Calculated properties

RaFe₂Se₃ (Pm) was studied in r2SCAN+rVV10, where its electron effective mass at 5° from the normal to the bc plane equals 4.4 m_0, its electron m* (∥ b) equals 12 m_0 and its effective electron mass at 5° to the c direction equals 22 m_0.